DFT results

With ωB97M-V/SMD//B3LYP-D4 with no outer waters, we obtain for aqueous [Zn(NH2OH)3(H2O)3]²⁺ (octahedral, singlet, ligand bound by 1 O on N and 2 amine N, protonated at O on N ×2 and amine N; ligand, in any protonation state: hydroxylamine) a Wiberg bond order from Zn to the ligand's O on N of 0.14, a Wiberg bond order from Zn to the ligand's amine N of 0.15, a lowest Wiberg bond order from Zn to water of 0.08 and a highest Wiberg bond order from Zn to water of 0.09.